Simulation summary

According to HSE06, a regular Ge-Ge bond plus H near the nitrided-GeO2-on-Ge(001) interface (1.1 Å into the Ge from interface 2) (remark: one site in one model; shallow levels aren't counted; the passivant doesn't stay bonded at the defect; the defect moves or rebonds away from this site; its depth differs with its charge) has a stable charge with the Fermi level at the VBM of Ge of 1 e and a stable charge with the Fermi level at the CBM of Ge of -1 e.

According to HSE06, interstitial H near the Al2O3/Ge(001) interface (0.7 Å into the amorphous Al2O3 from interface 1, the upper (001) face of Ge against Al2O3, bonded to 1 O at charge +1, bonded to 1 O at charge -1) (remark: one site in one model; shallow levels aren't counted; includes a wider rearrangement of the stack; the H stays a proton, with its electrons on the stack's own atoms; its depth differs with its charge) has a stable charge with the Fermi level at the VBM of Ge of 1 e and a stable charge with the Fermi level at the CBM of Ge of -1 e.